We ran HISS on In3PdCu2Y3 in No. 189 and found that its cell volume per atom is 21.4 Å^3/atom.
We ran r2SCAN on InCdSr in No. 12 and found that its ⟨d⟩ from the Cd site to its 4 NNs is 3.005 angstrom.